Computed values

tetragonal SnTi₂ (I4/mmm)
functional: rev-vdW-DF2
computed band gap: 0.00 eV

Ti5In3 (Cmmm)
functional: AM05
remark: doubtful: it includes the strain energy of another functional's geometry
heat of formation: -0.16 eV/atom

Zr2ZnIn (Cmmm)
functional: r2SCAN meta-GGA
near-Fermi-level density of states (DOS, window half-width ≈ 0.2 eV): 0.689 states/eV per atom
mean Fermi velocity ⟨vF⟩: 3.625 10⁵ m/s
free-carrier plasma energy averaged over all directions: 4.092 eV
ρ0λ averaged over transport directions: 14.03 10⁻¹⁶ Ω m²

trigonal La₃As₂Bi (P3̄m1)
functional: HSEsol
computed band gap: 0.00 eV